First-principles data

Crystal; System; Theory; Remark; Result
(101)-oriented α-cristobalite SiO2 with a single-silanol surface concentration of 4.9 × 10¹⁴ cm⁻²; "C atom (in C7H12HfNO; bonded to 3 H and N; one of 2 alike) of the adsorbed product of the step O-Hf(C5H5)(NMe2)2* + H2O → O-Hf(C5H5)(NMe2)(OH)* + HNMe2 (earlier: HfCp(NMe2)3 binds at O-H and loses NMe2 as HNMe2), coverage = 0.61/nm2"; r²SCAN ΔSCF on r²SCAN+rVV10 geometries; "its lab check passed, but had no case like this; the product may have lower forms"; E_B(C 1s) (adsorbate-free surface E_vac = 0, calibrated to one experimental line) 291.03 eV
bare α-Al2O3(0001); "C atom (bonded to 3 H and C; 2.5 Å above the adsorbate-free surface's top heavy atom; one of 2 alike) of intact adsorbed AlEt3, coverage 0.73 per nm²"; PBEsol ΔSCF on r²SCAN+rVV10 geometries; "its lab check passed, but had no case like this; at best metastable, as a reacted form is lower"; E_B(C 1s) (adsorbate-free surface E_vac = 0, calibrated to one experimental line) 290.16 eV
bare β-Si3N4 (0001) surface; "C atom (in C5H7O2; bonded to H and 2 C, and to Si of the surface) of reacted acetylacetone (enol) (split into C5H7O2 (on N and Si) and H (on N)), coverage = 0.67/nm2"; PBEsol ΔSCF on r²SCAN+rVV10 geometries; "its lab check passed, but had no case like this; the surface is metastable, as it has a lower form; other products may be lower"; E_B(C 1s) (adsorbate-free surface E_vac = 0, calibrated to one experimental line) 289.98 eV
bare cubic TaN(100), distorted; "C atom (bonded to H, 2 C and Hf; one of 5 alike) of intact adsorbed HfCp(NMe2)3, coverage 0.65 per nm²"; PBEsol ΔSCF on r²SCAN+rVV10 geometries; "its lab check passed, but had no case like this; the thin slab distorts; the surface is metastable, as it has a lower form; the slab is probably too thin, so it may be 0.4 eV off; a bond of the surface opens; the hole is probably overscreened in this small cell; a charge-transfer final state, so the main line may lie higher"; C 1s core-level binding energy (CLBE, Fermi-level reference, aligned to one measured peak) 285.18 eV
pristine Ru(0001); "C atom (in C9H10O3Ru; bonded to 2 H and C, and to 3 Ru of the surface) of reacted tricarbonyl(2,3-dimethylbutadiene)ruthenium (split into C8H10O2Ru (on Ru) and CO (on Ru)), coverage = 0.99/nm2"; r²SCAN ΔSCF on r²SCAN+rVV10 geometries; "its lab check passed, but had no case like this; other products may be lower"; C 1s core-level binding energy (CLBE, Fermi-level reference, aligned to one measured peak) 284.66 eV
clean (100) surface of TiN; "C atom (bonded to H and 2 C, and to Ti of the surface; C-C 1.36 to 1.48 Å, C-surface Ti 2.74 Å; one of 2 alike) of intact adsorbed pyridine, coverage = 0.86/nm2"; PBEsol ΔSCF on r²SCAN+rVV10 geometries; its lab check passed, but had no case like this; C 1s core-level binding energy (CLBE, Fermi-level reference, aligned to one measured peak) 284.47 eV
hydrogen-passivated Si(100)-2×1 surface with a single H on every dimer atom; "C atom (in C6H18N3Sn; bonded to 3 H and N; one of 6 alike) of the adsorbed product of the step Si-H* + Sn(NMe2)4 → Si-Sn(NMe2)3* + HNMe2, coverage = 0.85/nm2"; r²SCAN ΔSCF on r²SCAN+rVV10 geometries; "its lab check passed, but had no case like this; the product may have lower forms"; E_B(C 1s) (adsorbate-free surface E_vac = 0, calibrated to one experimental line) 289.85 eV
Mo(110) surface with a 1/2 ML (2×1) oxygen overlayer in threefold sites; "C atom (in C4H10Ga; bonded to 2 H, C and Ga; one of 2 alike) of reacted GaEt3 (split into C4H10Ga (on O) and C2H5 (on Mo)), coverage = 0.89/nm2"; r²SCAN ΔSCF on r²SCAN+rVV10 geometries; "its lab check passed, but had no case like this; other products may be lower"; C 1s core-level binding energy (CLBE, Fermi-level reference, aligned to one measured peak) 284.00 eV
pristine W(110); "C atom (in C2H5; bonded to 2 H and C, and to 3 W of the surface) of reacted EtI (split into C2H5 (on W) and I (on W)), coverage = 0.88/nm2"; r²SCAN ΔSCF on r²SCAN+rVV10 geometries; "its lab check passed, but had no case like this; other products may be lower"; C 1s core-level binding energy (CLBE, Fermi-level reference, aligned to one measured peak) 284.96 eV
Ir(111) surface with a 1/4 ML (2×2) oxygen overlayer in fcc hollow sites; "C atom (in C10H28N5Ta; bonded to N, and to 3 Ir of the surface) of reacted Ta(NMe2)5 (split into C10H28N5Ta (on Ir and O) and 2 × H (on Ir)), coverage = 0.98/nm2"; PBEsol ΔSCF on r²SCAN+rVV10 geometries; "its lab check passed, but had no case like this; other products may be lower"; C 1s core-level binding energy (CLBE, Fermi-level reference, aligned to one measured peak) 284.90 eV
gaseous bis(1-dimethylamino-2-methyl-2-propoxo)nickel (Ni(dmamp)2); "C atom (bonded to 2 H, N and C; one of 2 alike), isolated-molecule calculation"; r²SCAN ΔSCF on r²SCAN+rVV10 geometries; its lab check passed, but lacked some of these elements; "C 1s BE (vs. E_vac, one-point calibration to experiment) 290.72 eV; C 1s BE shift from C with 4 bonded H neighbors in CH4 vapor -0.12 eV; C 1s BE shift, initial-state part (reference: C bonded to 4 H in gas-phase CH4) 1.18 eV; screening contribution to the C 1s binding energy shift with respect to C bound to 4 H atoms in gaseous CH4 -1.30 eV"
gaseous isopropoxodimethylaluminium (AlMe2(OiPr)); "C atom (bonded to 3 H and Al; one of 2 alike), isolated-molecule calculation"; r²SCAN ΔSCF on r²SCAN+rVV10 geometries; its lab check passed, but lacked some of these elements; "C 1s BE (vs. E_vac, one-point calibration to experiment) 289.54 eV; C 1s BE shift from C with 4 bonded H neighbors in CH4 vapor -1.31 eV; C 1s BE shift, initial-state part (reference: C bonded to 4 H in gas-phase CH4) -0.41 eV; screening contribution to the C 1s binding energy shift with respect to C bound to 4 H atoms in gaseous CH4 -0.90 eV"
bare AlN(10-10); "C atom (bonded to 3 H and C; one of 2 alike) of intact adsorbed acetylacetone (enol), coverage 1.08 per nm²"; r²SCAN ΔSCF on r²SCAN+rVV10 geometries; "its lab check passed, but had no case like this; at best metastable, as a reacted form is lower"; E_B(C 1s) (adsorbate-free surface E_vac = 0, calibrated to one experimental line) 290.08 eV
gaseous triethylindium (InEt3); "C atom (bonded to 3 H and C; one of 3 alike), isolated-molecule calculation"; RPBE ΔSCF on r²SCAN+rVV10 geometries; its lab check passed, but lacked some of these elements; "C 1s BE (vs. E_vac, one-point calibration to experiment) 290.21 eV; C 1s BE shift from C with 4 bonded H neighbors in CH4 vapor -0.63 eV"
gaseous acetonitrile (MeCN); C atom (bonded to N and C), isolated-molecule calculation; r²SCAN ΔSCF on r²SCAN+rVV10 geometries; -; "C 1s BE (vs. E_vac, one-point calibration to experiment) 292.75 eV; C 1s BE shift from C with 4 bonded H neighbors in CH4 vapor 1.91 eV; C 1s BE shift, initial-state part (reference: C bonded to 4 H in gas-phase CH4) 1.73 eV; screening contribution to the C 1s binding energy shift with respect to C bound to 4 H atoms in gaseous CH4 0.18 eV"
clean m-HfO2(-111); C atom (bonded to 3 H and C) of intact adsorbed EtOH, coverage = 0.76/nm2; PBEsol ΔSCF on r²SCAN+rVV10 geometries; its lab check passed, but had no case like this; E_B(C 1s) (adsorbate-free surface E_vac = 0, calibrated to one experimental line) 290.42 eV
clean (110) surface of RuAl; "C atom (in C2H5Zn; bonded to 3 H and C) of reacted ZnEt2 (split into C2H5Zn (on Ru) and C2H5 (on Ru)), coverage = 1.00/nm2"; RPBE ΔSCF on r²SCAN+rVV10 geometries; "its lab check passed, but had no case like this; other products may be lower; a charge-transfer final state, so the main line may lie higher"; C 1s core-level binding energy (CLBE, Fermi-level reference, aligned to one measured peak) 284.45 eV
H-terminated Si0.5Ge0.5(100)-(2×1) (one H per dimer atom); "C atom (in C7H7O; bonded to 3 C) of reacted benzaldehyde (turned into C7H7O (with H from the slab, on Si)), coverage = 0.82/nm2"; r²SCAN ΔSCF on r²SCAN+rVV10 geometries; "its lab check passed, but had no case like this; one random arrangement of the alloy; other products may be lower"; E_B(C 1s) (adsorbate-free surface E_vac = 0, calibrated to one experimental line) 289.38 eV
pristine Cu(111); "C atom (bonded to O and 2 C, and to Cu of the surface; C-O 1.44 Å, C-C 1.47 to 1.52 Å, C-surface Cu 2.05 Å) of intact adsorbed hexafluoroacetylacetone (enol), coverage = 1.14/nm2"; RPBE ΔSCF on r²SCAN+rVV10 geometries; its lab check passed, but had no case like this; C 1s core-level binding energy (CLBE, Fermi-level reference, aligned to one measured peak) 285.35 eV
gaseous tris(ethylcyclopentadienyl)yttrium (Y(EtCp)3); "C atom (bonded to H, 2 C and Y; C-C 1.41 to 1.42 Å, C-Y 2.65 Å; one of 6 alike), isolated-molecule calculation"; RPBE ΔSCF on r²SCAN+rVV10 geometries; its lab check passed, but lacked some of these elements; "C 1s BE (vs. E_vac, one-point calibration to experiment) 289.26 eV; C 1s BE shift from C with 4 bonded H neighbors in CH4 vapor -1.58 eV"